DFT results

| Formula | Symmetry | Case | Method | Remark | Result | experiment |
|---|---|---|---|---|---|---|
| IrRhAgGa | No. 216 | - | DFT-r2SCAN | - | calculated energy band gap 0.00 eV | - |
| V3CrMo | Cmcm | - | rev-vdW-DF2 | doubtful: it includes the strain energy of another functional's geometry | energy relative to the composition-weighted average of V3Cr2 and V3Mo2 in their I4/mmm forms 21.38 meV atom⁻¹ | - |
| Ag2RuBr6 | No. 148 | - | PBE0 | - | largest atomic spin magnetic moment 1.301 Bohr magnetons | - |
| Sc2PdRh | No. 123 | - | rMS-RPBEl | - | formation energy -0.96 eV/atom | - |
| In2GaAuO6 | No. 2 | - | DFT-HSE06 | - | formation energy -1.23 eV/atom | - |
| Ca4N2ClI | No. 166 | - | DFT-r2SCAN | - | atomic volume 20.8 Å³ per atom | - |
| InGa2Al3P6 | No. 25 | - | DFT-r2SCAN | - | ρ 3.393 g/cc; average nearest-neighbor distance 2.379 Å; a-axis length 3.913 Å; lattice parameter b 11.75 Å; c 5.545 Å; mean distance d_avg of the 4 nearest atoms from the P site 2.400 Å | - |
| Ti2V3C4 | No. 12 | - | r2SCAN+D3(BJ) | - | calculated energy band gap 0.00 eV | - |
| Sc3CoAl3Ge2 | No. 189 | - | DFT-PBEsol | - | average DOS within approximately ±0.2 eV of the Fermi level 0.316 states/eV per atom; G_VRH 84.61 GPa; E_Hill 201.9 GPa; elastic stiffness constant C11 205.1 GPa; elastic stiffness constant C12 52.34 GPa; elastic stiffness constant C13 67.69 GPa | - |
| half-Heusler ScPtSb | - | - | DFT-HSE06 | - | atomic volume 21.2 Å³ per atom | - |
| Ca2PtAu | No. 123 | - | DFT-HSE06 | doubtful | average DOS within approximately ±0.2 eV of the Fermi level 0.331 states/eV per atom | - |
| CaCu2Si | No. 166 | - | DFT-HSE06 | - | calculated energy band gap 0.00 eV | - |
| Cd2Zn2S3Se | No. 156 | - | MS1 | doubtful: it includes the strain energy of another functional's geometry | formation energy -0.65 eV/atom | - |
| In6P3SbAs2 | No. 12 | - | PET-OMat-S (machine-learned potential) | - | Debye temperature from elastic wave velocities 227.7 K | - |
| CoB | No. 141 | - | DFT-r2SCAN | - | ab-plane electron-phonon resistivity at 300 K 41.04 uOhm cm; phonon-limited resistivity along the c axis at 300 K 68.12 uOhm cm; EPC constant λ 0.336; average distance an electron travels between collisions at 300 K 2.962 nm | CoB (Pnma): resistivity = 76 μΩ cm (298 K) |
| SnBi4Se7 | No. 164 | - | vdW-DF-cx | - | incompressibility 49 GPa | - |
| MoN2 | P63/mmc | +0.8% uniaxial strain along [1-100] | DFT-PBEsol | - | calculated lowest direct band-gap energy E_dir 1.280 eV | - |
| CaAg2 | No. 74 | +3% biaxial strain parallel to (010), zero out-of-plane strain | DFT (LDA) | - | average DOS within approximately ±0.2 eV of the Fermi level 0.365 states/eV per atom; E_strain 21.13 meV atom⁻¹; half-trace of the in-plane stress tensor (compression negative) 4.832 GPa | - |
| Ti3CoRh2 | No. 123 | - | HISS | doubtful | spin polarisation in the vicinity of the Fermi level 32.79 % | - |
| double perovskite Sr2AlTaO6 | - | pressurized to 4 GPa | DFT-PBEsol | - | minimum optical phonon frequency ω_min at the Γ point (imaginary modes negative) -48.52 cm⁻¹ | - |
| Na2CdSiSe2Te2 | No. 5 | - | SevenNet-0+D3(BJ) (machine-learned potential) | - | minimum optical phonon frequency ω_min at the Γ point (imaginary modes negative) 36.14 cm⁻¹ | - |
| antifluorite Li2Te | No. 225 | biaxial ε_∥ = -1.5%, (001) plane | DFT-HSE06 | - | calculated lowest direct band-gap energy E_dir 4.103 eV; E_strain 1.795 meV atom⁻¹; half-trace of the in-plane stress tensor (compression negative) -0.858 GPa | - |
| BaLaNiO4 | No. 107 | - | optB88-vdW | doubtful: it includes the strain energy of another functional's geometry | formation energy -2.65 eV/atom | - |
| MgMoSe4 | No. 15 | biaxial ε_∥ = -3%, (010) plane | r2SCAN+rVV10 | - | a-axis length 7.200 Å; lattice parameter b 16.08 Å; c 6.041 Å; ρ 5.047 g/cc; average nearest-neighbor distance 2.424 Å; smallest first-neighbour distance of molybdenum 2.305 Å | - |
| Cs2KAsF6 | Fm-3m | - | DFT (LDA) | - | atomic volume 18.1 Å³ per atom | - |
| AgCuAl2 | No. 25 | fixed AgCuZn2 cell | DFT-r2SCAN | - | average DOS within approximately ±0.2 eV of the Fermi level 0.183 states/eV per atom; average v_F 7.992 10⁵ m/s; Drude plasma energy ħω_p averaged over directions 5.462 eV; bulk resistivity × MFP, directional mean 17.09 10⁻¹⁶ Ω m² | - |
| Ga5Al2P3Sb4 | No. 160 | pressurized to 6 GPa | DFT-r2SCAN | without LO-TO splitting | ω_max(Γ) 476 cm⁻¹ | - |
| AuF2 | No. 64 | uniaxial strain ∥ [001]: +2% | vdW-DF2 | - | atomic volume 16.0 Å³ per atom | - |
| BaSrGa4 | P6/mmm | - | DFT-r2SCAN | - | atomic volume 27.2 Å³ per atom | - |
| TiCoSi | No. 129 | - | DFT-PBEsol | - | average DOS within approximately ±0.2 eV of the Fermi level 0.824 states/eV per atom; G_VRH 96.81 GPa; E_Hill 247.1 GPa; elastic stiffness constant C11 273.0 GPa; elastic stiffness constant C12 158.1 GPa; elastic stiffness constant C13 109.3 GPa | - |
| IrAl3 | No. 13 | fixed AgAl3 cell | rev-vdW-DF2 | - | average DOS within approximately ±0.2 eV of the Fermi level 0.425 states/eV per atom | - |
| Pd8Te | I4/mmm | +2% uniaxial strain along [001] | DFT-PBEsol | - | average DOS within approximately ±0.2 eV of the Fermi level 1.028 states/eV per atom; E_strain 1.348 meV atom⁻¹; tension-positive uniaxial stress 1.573 GPa | - |